First-principles data

compound & symmetry & case & theory & remark & result \\
\hline
TaPdS$_2$ & R$\bar{3}$m & - & DFT (PBEsol) & - & crystallographic density D$_x$ 8.514 g cm⁻³; mean nearest-neighbour (NN) spacing 2.313 Å; lattice parameter along the a axis 3.196 Å; c-axis length 23.25 Å; avg. NN distance at the Ta site (6 neighbors) 2.447 Å \\
Lu$_2$PdAg & P4/mmm & +1.5% uniaxial deformation along [110], cell otherwise fixed & HSE06 hybrid DFT & - & frequency of the lowest Γ-point optical mode (negative values denote imaginary frequencies) 60.47 cm^-1 \\
wolframite-type InVO$_4$ & P2/c & ε$_{biax}$ = -3% in the (001) plane & AM05 & - & calculated direct band gap 1.623 eV \\
Hf$_3$S$_4$Se$_2$ & P31m & - & rVV10 & - & C33 41.67 GPa; C44 10.12 GPa; Poisson's ratio from the Hill-averaged bulk and shear moduli 0.235 \\
Si$_2$CGe & Pmn2$_1$ & - & rev-vdW-DF2 & - & density of states within about 0.2 eV of the Fermi energy 0.169 states/eV per atom \\
MgNiPtZn & F$\bar{4}$3m & - & r2SCAN meta-GGA & - & crystallographic density D$_x$ 10.43 g cm⁻³; mean nearest-neighbour (NN) spacing 2.609 Å; lattice parameter along the a axis 6.024 Å; avg. NN distance at the Ni site (8 neighbors) 2.609 Å \\
Ag$_3$Cl$_2$At & Imm2 & - & PBEsol+SOC & doubtful: it includes the strain energy of another functional's geometry & E$_{form}$ -0.23 eV/atom \\
ZnGeN$_2$ & R$\bar{3}$m & - & r2SCAN meta-GGA & - & m$_e$* 0.35 m_0 \\